Computed values

Q: What does LDA give for the (100) face of Sc$_2$InN$_3$ (scandium indium nitride) (C2/m) (4.7 Å film)?
A: The surface energy per unit area is 2.6 J m-2.

Q: What does LDA give for a C$_5$NTi$_6$(010) slab (C2/m) (9.0 Å film)?
A: The surface energy per unit area is 4.3 J m-2.

Task: estimate the PET-MAD-S 1.6 (machine-learned potential) result for a rocksalt zirconium carbide(001) slab (Fm-3m) (14.1 Å film).
Answer: surface energy per unit area 1.8 J m-2
When ZrC (Fm-3m) is measured, the mean surface energy is 0.9 J/m².

Task: estimate the PBEsol result for a molybdenum mononitride(10-10) slab (P6$_3$/mmc) (7.4 Å film).
Answer: surface energy per unit area 2.4 J m-2